compound  symmetry  theory  result
BeK₄P₂  R3̄m, #166  r2SCAN+rVV10  density 1.71 g/cm³; energy above competing phases -55 meV/atom; cohesive energy 2.61 eV/atom
Pt5InSi  P4/mmm  r2SCAN  bulk modulus 221 GPa